Relaxed structures from a DFT study of a free-standing 2.97 nm thick (112) film of Al3Ti (I4/mmm); D022 structure, 13 atomic layers

They can include metastable forms, forms that only their symmetry keeps from distorting, and reference structures, such as a clean host or a free molecule. Many lattices were held, and may come from another functional.

A film (39 Al and 13 Ti atoms), relaxed in PBEsol:
52
Lattice="5.0601 0 0 0 5.4055 0 0 0 42.4" pbc="T T F"
Al 2.809 2.703 7.386
Al 0.378 1.31 7.495
Al 0.378 4.095 7.495
Ti 2.954 0 7.59
Ti 4.363 2.703 9.732
Al 4.398 0 9.818
Al 1.848 1.347 9.769
Al 1.848 4.058 9.769
Ti 0.754 0 12.084
Al 3.279 1.35 12.065
Al 0.742 2.703 12.053
Al 3.279 4.056 12.065
Al 4.719 1.351 14.349
Ti 2.189 2.703 14.34
Al 4.719 4.055 14.349
Al 2.188 0 14.357
Ti 3.633 0 16.635
Al 1.102 1.351 16.631
Al 3.63 2.703 16.63
Al 1.102 4.054 16.631
Al 0.015 0 18.916
Al 2.546 1.352 18.916
Ti 0.014 2.703 18.913
Al 2.546 4.054 18.916
Ti 1.458 0 21.2
Al 3.989 1.352 21.2
Al 1.458 2.703 21.2
Al 3.989 4.054 21.2
Al 2.902 0 23.484
Al 0.371 1.352 23.484
Ti 2.902 2.703 23.487
Al 0.371 4.054 23.484
Ti 4.344 0 25.765
Al 1.815 1.351 25.769
Al 4.347 2.703 25.77
Al 1.815 4.054 25.769
Al 0.729 0 28.043
Al 3.258 1.351 28.051
Ti 0.728 2.703 28.06
Al 3.258 4.055 28.051
Ti 2.163 0 30.316
Al 4.698 1.35 30.335
Al 2.175 2.703 30.347
Al 4.698 4.056 30.335
Al 3.579 0 32.582
Al 1.069 1.347 32.631
Al 1.069 4.058 32.631
Ti 3.614 2.703 32.668
Ti 5.023 0 34.81
Al 2.539 1.31 34.905
Al 2.539 4.095 34.905
Al 0.108 2.703 35.014

A film (39 Al and 13 Ti atoms), relaxed in r2SCAN:
52
Lattice="5.0601 0 0 0 5.4055 0 0 0 42.4" pbc="T T F"
Al 2.783 2.703 7.389
Al 0.373 1.308 7.495
Al 0.373 4.098 7.495
Ti 2.945 0 7.571
Ti 4.357 2.703 9.728
Al 4.394 0 9.81
Al 1.843 1.346 9.768
Al 1.843 4.059 9.768
Al 0.746 2.703 12.05
Ti 0.756 0 12.081
Al 3.283 1.35 12.062
Al 3.283 4.056 12.062
Al 4.724 1.351 14.349
Ti 2.193 2.703 14.338
Al 4.724 4.055 14.349
Al 2.193 0 14.355
Ti 3.637 0 16.637
Al 1.106 1.352 16.632
Al 3.633 2.703 16.63
Al 1.106 4.054 16.632
Al 0.016 0 18.92
Al 2.547 1.351 18.917
Ti 0.016 2.703 18.914
Al 2.547 4.054 18.917
Ti 1.458 0 21.2
Al 3.989 1.352 21.2
Al 1.458 2.703 21.2
Al 3.989 4.054 21.2
Al 2.901 0 23.48
Al 0.37 1.351 23.483
Ti 2.901 2.703 23.486
Al 0.37 4.054 23.483
Ti 4.34 0 25.763
Al 1.811 1.352 25.768
Al 4.344 2.703 25.77
Al 1.811 4.054 25.768
Al 0.724 0 28.045
Al 3.253 1.351 28.051
Ti 0.723 2.703 28.062
Al 3.253 4.055 28.051
Ti 2.161 0 30.319
Al 4.694 1.35 30.338
Al 4.694 4.056 30.338
Al 2.17 2.703 30.35
Al 3.583 0 32.59
Al 1.074 1.346 32.632
Al 1.074 4.059 32.632
Ti 3.62 2.703 32.672
Ti 5.032 0 34.829
Al 2.544 1.308 34.905
Al 2.544 4.098 34.905
Al 0.134 2.703 35.011

A film (39 Al and 13 Ti atoms, net moment 1.4 μB), relaxed in r2SCAN:
52
Lattice="5.0601 0 0 0 5.4055 0 0 0 42.4" pbc="T T F"
Al 2.774 2.703 7.397
Al 0.374 1.31 7.495
Al 0.374 4.096 7.495
Ti 2.946 0 7.564
Ti 4.358 2.703 9.726
Al 4.393 0 9.812
Al 1.843 1.346 9.769
Al 1.843 4.06 9.769
Al 0.746 2.703 12.05
Ti 0.755 0 12.082
Al 3.282 1.349 12.06
Al 3.282 4.056 12.06
Al 4.724 1.351 14.348
Ti 2.194 2.703 14.336
Al 4.724 4.055 14.348
Al 2.193 0 14.355
Ti 3.637 0 16.635
Al 1.106 1.352 16.632
Al 3.634 2.703 16.628
Al 1.106 4.054 16.632
Al 0.016 0 18.917
Al 2.547 1.351 18.916
Ti 0.017 2.703 18.914
Al 2.547 4.054 18.916
Ti 1.458 0 21.2
Al 3.988 1.352 21.2
Al 1.459 2.703 21.2
Al 3.988 4.054 21.2
Al 2.9 0 23.482
Al 0.37 1.351 23.484
Ti 2.901 2.703 23.486
Al 0.37 4.054 23.484
Ti 4.339 0 25.765
Al 1.811 1.352 25.769
Al 4.343 2.703 25.772
Al 1.811 4.054 25.769
Al 0.723 0 28.045
Al 3.253 1.351 28.052
Ti 0.724 2.703 28.064
Al 3.253 4.055 28.052
Ti 2.16 0 30.318
Al 4.695 1.35 30.34
Al 4.695 4.056 30.34
Al 2.172 2.703 30.35
Al 3.584 0 32.587
Al 1.073 1.346 32.631
Al 1.073 4.06 32.631
Ti 3.619 2.703 32.674
Ti 5.03 0 34.836
Al 2.543 1.31 34.905
Al 2.543 4.096 34.905
Al 0.143 2.703 35.003
